Simulation summary

Q: What does DFT-LDA give for the (110) surface of Sc3InAlN5 (I4mm) (8.8 Å film)?
A: The surface energy per unit area is 1.18 J/m^2.